When gaseous Rh(N(CH3)2)(CO)2 is calculated with ωB97X-D3(BJ), the μ_tot is 1.55 D.
When gaseous BClI (name: chloroiodoboron) is calculated with ωB97M-V without VV10//ωB97X-D3(BJ), the μ_tot is 0.41 D.